Calculated properties

crystal  space group  case  method  remark  result  measured
TiZrHf$_{2}$O$_{8}$  #21  -  DFT (PBEsol)  doubtful  orientationally averaged effective hole mass (harmonic average) 2.275 m₀  -
CuNbO3  R-3c  -2.4% uniaxial strain along [1-100]  DFT-LDA  -  orientationally averaged effective hole mass (harmonic average) 1.685 m₀; strain-induced change in total energy 1.584 meV/atom; uniaxial stress σ (positive in tension) -2.227 GPa  -
Li2TaNbO6  R3  +1.5% biaxial strain in the (0001) plane  DFT (PBE)  -  orientationally averaged effective hole mass (harmonic average) 1.880 m₀; strain-induced change in total energy 4.457 meV/atom; direction-averaged in-plane stress σ$_{ip}$ (positive for tension) 4.447 GPa  -
Mg$_{2}$SrAs$_{2}$  #164  -  PBEsol+D3(BJ)  -  orientationally averaged effective hole mass (harmonic average) 0.239 m₀  -
cubic tricesium antimonide  -  external pressure of 2 GPa  DFT (PBE)  -  orientationally averaged effective hole mass (harmonic average) 0.544 m₀  -
YLaH$_{6}$O$_{6}$  #174  -  r2SCAN meta-GGA  -  orientationally averaged effective hole mass (harmonic average) 1.076 m₀  -
Sc$_{3}$YLu$_{2}$O$_{9}$  #156  biaxially strained by +3% in the (0001) plane, cell otherwise fixed  DFT (PBEsol)  -  orientationally averaged effective hole mass (harmonic average) 0.950 m₀; strain-induced change in total energy 25.67 meV/atom; direction-averaged in-plane stress σ$_{ip}$ (positive for tension) 11.25 GPa  -
tetragonal copper tetraiodomercurate  -  -  DFT-LDA  -  orientationally averaged effective hole mass (harmonic average) 0.391 m₀  -
LuCs$_{3}$Cl$_{3}$Br$_{3}$  #160  -  DFT (PBE)  doubtful  orientationally averaged effective hole mass (harmonic average) 2.736 m₀  -
baddeleyite (zirconium(IV) oxide)  -  -  AM05  doubtful  orientationally averaged effective hole mass (harmonic average) 2.696 m₀  -
TlCl  Cmcm  +0.5% biaxial strain in the (100) plane  DFT (PBE)  -  orientationally averaged effective hole mass (harmonic average) 0.467 m₀  unstrained TlCl (phase not stated): hole mass 0.98 m_e (transverse, polaron mass, 100 ellipsoid, at 5 K or lower, cyclotron resonance)
PtZrS$_{4}$  #10  -  optB88-vdW  -  orientationally averaged effective hole mass (harmonic average) 0.610 m₀  -